Crystal & Symmetry & Case & Method & Remark & Result & observed \\
\hline
Sb2AgTe4 & P3m1 & - & r2SCAN+rVV10 & - & density of states within about 0.2 eV of the Fermi energy 0.450 states/eV per atom & - \\
CuAg4 & Immm & - & HSE12 & - & density of states within about 0.2 eV of the Fermi energy 0.208 states/eV per atom & - \\
WOCl2 & C2/m & - & HSE06 & - & density of states within about 0.2 eV of the Fermi energy 0.172 states/eV per atom & - \\
BaPbMnZn2As2O2 & I4mm & - & MS-PBEl & - & density of states within about 0.2 eV of the Fermi energy 0.087 states/eV per atom; degree of spin polarisation around E_F 15.53 %; largest on-site spin moment 4.349 μ_B & - \\
Fe5Co2Pt & I-4m2 & - & r²SCAN & doubtful: the cells may differ in a second way, such as a distortion that only some of them made, so their differences needn't come from the stated change & density of states within about 0.2 eV of the Fermi energy 0.617 states/eV per atom; degree of spin polarisation around E_F -58.89 %; largest on-site spin moment 2.982 μ_B & - \\
HfAlIr2 & Fm-3m & - & OFR2 & - & density of states within about 0.2 eV of the Fermi energy 0.885 states/eV per atom; ⟨v_F⟩ 3.301 10⁵ m/s & - \\
Mg7Cd & P-6m2 & - & SCAN & doubtful & density of states within about 0.2 eV of the Fermi energy 0.282 states/eV per atom & - \\
CrS & P63/mmc & (0001) in-plane biaxial strain of +2.4% & WC & - & density of states within about 0.2 eV of the Fermi energy 0.739 states/eV per atom; ⟨v_F⟩ 3.054 10⁵ m/s; largest on-site spin moment 2.453 μ_B & unstrained CrS (monoclinic, C2/c): ordered moment = 3.4 μB (for Cr, neutron diffraction) \\
inverse Heusler Mn2CoGe & F-43m & -2.25% biaxial strain in the (001) plane & PBEsol+SOC & - & density of states within about 0.2 eV of the Fermi energy 0.782 states/eV per atom; largest on-site spin moment 2.573 μ_B; maximum absolute m_orb over all atomic sites 0.024 μ_B & - \\
nickeline (NiAs) & P63/mmc & (10-10) biaxial strain, ε_∥ = +3%, ε_⊥ = 0 & WC & - & density of states within about 0.2 eV of the Fermi energy 0.619 states/eV per atom; ⟨v_F⟩ 5.217 10⁵ m/s; total energy per atom referenced to zero strain 24.23 meV atom⁻¹; direction-averaged in-plane stress σ_ip (positive for tension) 8.606 GPa & - \\
Mn2FeNi2CoAl2 & P-4m2 & - & AM05 & - & density of states within about 0.2 eV of the Fermi energy 0.599 states/eV per atom; degree of spin polarisation around E_F 40.03 %; largest on-site spin moment 2.902 μ_B & - \\
MoTlO4 & Cmmm & - & PBEsol & - & density of states within about 0.2 eV of the Fermi energy 0.230 states/eV per atom; degree of spin polarisation around E_F 30.63 %; Hill shear modulus 50.57 GPa; E_Hill 134.8 GPa; largest on-site spin moment 0.675 μ_B; ν (Hill average) 0.333 & - \\